DFT results

## Sn2TeS (space group P4/mmm), on the lattice of Pb2TeS
SevenNet-l3i5 (machine-learned potential) results
elastic constant C44: 12.56 GPa
Poisson's ratio (Hill average): 0.226
longitudinal speed of sound in a polycrystal: 3.160 km/s
transverse speed of sound in a polycrystal: 1.879 km/s
elastic Debye temperature: 196.1 K

## Al2GaAs3 (space group I-4m2), +3% biaxial strain in the (110) plane
PBEsol+D3 results
lowest optical phonon at the zone centre (negative if imaginary): 77.27 cm⁻¹

## SnGeSi2O8 (space group P3), at 8 GPa
PBEsol results
calculated smallest direct gap: 3.031 eV

## monoclinic Pb2ZrHfO6 (space group Cm), with the lattice vectors of Pb2ZrTiO6
PBE results
mean electron mass: 0.34 m_e

## rhombohedral GeSi7 (space group R3), (0001) biaxial strain, ε = -4.5%
PBEsol results
strain normal to the (0001) plane: 2.897 %

## trigonal InAlN2 (space group P3m1)
PBE results
calculated band gap: 0.66 eV
experimental value: Al0.5In0.5N (alloy, wurtzite, P63mc): optical gap = 2.56 eV (film, sputtered on sapphire, degenerate n-type 10^20-10^21 cm-3, Burstein-Moss shifted)

## BN, 2D form
rev-vdW-DF2 results
electron affinity: 1.68 eV

## monoclinic RbAlVO4 (space group Cm)
PBE+U results
largest spin moment on one atom: 0.950 μB